Calculated properties

alpha-GeSe, two-dimensional crystal, thickness 1 layer | LDA (remark: doubtful: it includes the strain energy of another functional's geometry) | E_f -0.11 eV atom⁻¹